Simulation summary

formula  symmetry  case  theory  remark  result  lab value
Al4Ga2P5Se  Cm  two dopants in close proximity  WC  doubtful: it includes the strain energy of another functional's geometry  interaction energy of the pair (negative for attraction) 0.157 eV  -
BiAs3  R-3m  neutral Bi monovacancy, 32-atom host supercell  HSE06 hybrid DFT  -  density of states within about 0.4 eV of the Fermi level 0.236 states/eV per atom  -
Ru2RhAl3  P4/mmm  (110) surface, 8.4 Å film  r2SCAN-L  -  work function 4.7 eV  -
TiZr2N3  P-62c  -  DFT (PBEsol)  -  volume 12 Å³/atom  -
Ti3Ca2BaF18  Immm  -  BEEF-vdW  doubtful: it includes the strain energy of another functional's geometry  energy of mixing from BaTiF6 and CaTiF6 in the Fm-3m structure 16.07 meV/atom  -
BiMg2PO6  Cmcm  Se dopant on an O site (4-fold site), sublattice concentration 1/24  DFT (PBEsol)  -  substitution energy 4.5 eV  -
MoTa3As4P4  Cm  Pb dopant on a Ta site (next to 5 As, 3 P and 3 Ta), sublattice concentration 1/9  r2SCAN meta-GGA  -  substitution energy 4.8 eV  -
Ti2TaW2Mo4  C2/m  (001) surface, 6.7 Å film  r2SCAN+SOC  -  theoretical band gap 0.0 eV  -
(10-10)-oriented Al3RhMg3Si2 surface  P-62m  11.6 Å slab  optB88-vdW  -  density of states within about 0.2 eV of the Fermi level 0.325 states/eV per atom  -
Ta3B4  Immm  Se dopant on a B site (9-fold site), sublattice concentration 1/20  BEEF-vdW  -  density of states within about 0.4 eV of the Fermi level 0.317 states/eV per atom  -
Ge4S6TeSe  -  sheet  HSE06 hybrid DFT  doubtful: it includes the strain energy of another functional's geometry  energy of mixing from Ge2S3Se and Ge2S3Te as such sheets 1.058 meV/atom  -
Pb2OF2  P42/nmc  (100) surface, 12.3 Å film  HSE06 hybrid DFT  -  ionization energy 7.1 eV  -
SrNiH6  R-3m  -  BEEF-vdW  -  mean electron effective mass 0.45 m_e  -
SnZnSeTe  Cm  neutral Se vacancy, 36-atom cell, from the pure elements  HSE06 hybrid DFT  doubtful: it includes the strain energy of another functional's geometry  formation energy 1.9 eV  -
c-BN  -  Pt dopant on a B site, sublattice concentration 1/27  HSE06 hybrid DFT  -  theoretical widest gap near the Fermi level 1.800 eV; theoretical gap between filled and empty levels 1.052 eV; net spin moment of the cell 3 μB  undoped BN (zincblende, F-43m): band gap = 6.4 eV (300 K, indirect)
AlAuSc  P-62c  -  DFT (PBEsol)  -  density of states within about 0.4 eV of the Fermi level 0.455 states/eV per atom  -
Ir2TiCaGe  I-4m2  neutral Ti-on-Ca antisite defect, 25-atom host supercell  r2SCAN meta-GGA  -  density of states within about 0.4 eV of the Fermi level 0.632 states/eV per atom  -
LuScNi2Ga4  Amm2  -  PET-OMat-S (machine-learned potential)  -  volume 16 Å³/atom  -
Sn3AlZn4SrBa  I212121  -  PET-MAD-S 1.6 (machine-learned potential)  -  bulk modulus 51 GPa  -
(010)-oriented Zn3HgCdTe5 surface  Cm  4.4 Å slab  r2SCAN meta-GGA  -  surface energy 0.2 J/m2  -
Ca3IrAl3Si2  -  (10-10) film, about 12 Å thick (on the ordered crystal's own axes), with Ba for the outermost Ca  BLYP  -  density of states within about 0.2 eV of the Fermi level 0.626 states/eV per atom  -
In2ZrI6  R-3  -  DFT-LDA  -  theoretical band gap 1.3 eV  -
Al12W  Im-3  Ir dopant on a W site, sublattice concentration 1/4  MACE-MPA-0 (machine-learned potential)  -  substitution energy -1.5 eV  -
(010)-oriented Sn3AuSb surface  P21/c  6.7 Å slab  HSE06 hybrid DFT  -  density of states within about 0.2 eV of the Fermi level 0.277 states/eV per atom  -
Mg3Ni8Sn  Cm  neutral Ni vacancy (site 3 of 4), 36-atom cell  HISS  -  density of states within about 0.4 eV of the Fermi level 0.523 states/eV per atom  -
TaBiO4  Pnc2  neutral O monovacancy (3-fold site), 24-atom host supercell  HSE06 hybrid DFT  -  theoretical gap between filled and empty levels 2.115 eV  -
TiVMoCo  F-43m  (110) surface, 8.4 Å film  HISS  doubtful: it includes the strain energy of another functional's geometry  surface energy 3.1 J/m2  -
Mo5VTa6C2N6  Cm  two widely spaced dopants  optB86b-vdW  -  density of states within about 0.4 eV of the Fermi level 0.445 states/eV per atom  -
Ba2SeH2  P-3m1  -  PET-OMat-S (machine-learned potential)  -  shear modulus (Hill average) 17.76 GPa; Young's modulus (Hill average) 44.71 GPa; elastic constant C11 52.06 GPa; elastic constant C12 17.91 GPa; elastic constant C13 20.85 GPa; elastic constant C33 55.25 GPa  -
YSc2InN  P2/m  Ti substituting for Sc, 1 in 12  optB88-vdW  -  density of states within about 0.4 eV of the Fermi level 0.536 states/eV per atom  -
(110)-oriented FeTaZr2 surface  P4mm  10.9 Å slab  HSE06 hybrid DFT  -  theoretical band gap 0.0 eV  -
IrY2Si2  C2/m  Mn dopant on an Ir site, sublattice concentration 1/6  v2-sregTM  -  density of states within about 0.4 eV of the Fermi level 0.603 states/eV per atom  -